We ran r²SCAN on SrAg2GeSe2S2 [C2, No. 5] and found that its dNN(Ge–S) is 2.22 Å, its dNN(Ge–Se) is 2.36 Å, its dNN(Ag–S) is 2.53 Å, its dNN(Ag–Se) is 2.57 Å and its dNN(Sr–S) is 3.16 Å. We ran r²SCAN on FrPbF3 [R3c, No. 161] and found that its dNN(Pb–F) is 2.34 Å and its dNN(Fr–F) is 3.21 Å. When HfCo8Zn3 [P3m1, No. 156] is calculated with r²SCAN, the dNN(Co–Co) is 2.30 Å, the dNN(Co–Zn) is 2.68 Å and the dNN(Hf–Co) is 2.78 Å. When Sc3Zr2TaN6 [C2/m] is calculated with r²SCAN, the dNN(Ta–N) is 2.21 Å, the dNN(Sc–N) is 2.24 Å and the dNN(Zr–N) is 2.26 Å. When LaCoC [P21/c, No. 14] is calculated with r²SCAN, the dNN(Co–C) is 1.88 Å and the dNN(La–Co) is 2.79 Å. When Sr2EuTe3 [P-3m1, No. 164] is calculated with r2SCAN+rVV10, the dNN(Eu–Te) is 3.28 Å and the dNN(Sr–Te) is 3.32 Å. We ran r²SCAN on MgAl3Ge3 [R-3, No. 148] and found that its dNN(Al–Ge) is 2.51 Å and its dNN(Mg–Ge) is 2.84 Å. When CsK2I3 [Immm, No. 71] is calculated with r2SCAN+rVV10, the dNN(K–I) is 3.48 Å and the dNN(Cs–I) is 3.66 Å. We ran r²SCAN on RbUSbO6 [Imma] and found that its dNN(Sb–O) is 1.96 Å, its dNN(U–O) is 2.05 Å and its dNN(Rb–O) is 3.01 Å. We ran r²SCAN on Cs2Pa3IrO12 [C2/m, No. 12] and found that its dNN(Ir–O) is 1.86 Å, its dNN(Pa–O) is 2.12 Å and its dNN(Cs–O) is 3.25 Å. When RbLiMoCl6 [C2, No. 5] is calculated with r2SCAN+U+rVV10, the dNN(Mo–Cl) is 2.37 Å, the dNN(Li–Cl) is 2.48 Å and the dNN(Rb–Cl) is 3.21 Å. When Cs2AgAsBr6 [Fm-3m] is calculated with r2SCAN+rVV10, the dNN(As–Br) is 2.65 Å, the dNN(Ag–Br) is 2.78 Å and the dNN(Cs–Br) is 3.84 Å.